1. S8 Ta1 V2 W1 (Pmm2), spin-unpolarized: rev-vdW-DF2 DOS within ~0.4 eV of E_F 0.606 states/eV per atom, energy difference E − E_FM (reference initialized as FM) 9.19 meV per V atom